Calculated properties

crystal  space group  theory  volume [Å³/atom]
YTh2GeSi4  Amm2  r2SCAN  21.7